Simulation summary

NaGeP (space group P3m1), neutral interstitial Kr atom, 72-atom supercell, elemental reference states / SevenNet-l3i5+D3(BJ) (machine-learned potential) / formation energy: 2.9 eV
Na2LiRhCl6 (space group R3), neutral Rh-on-Na antisite (site 2 of 2), 30-atom cell, from the pure elements / optB88-vdW (remark: doubtful: it includes the strain energy of another functional's geometry) / formation energy: 4.6 eV
Rh3Zn (space group I4/mmm), neutral Zn-on-Rh antisite (site 1 of 2), 32-atom cell, Zn-rich / DFT-r2SCAN / formation energy: -0.2 eV
PtAu4Ag (space group Cmmm), neutral antisite Pt on the Ag sublattice, 36-atom supercell, elemental reference states / SevenNet-0 (machine-learned potential) / formation energy: 0.2 eV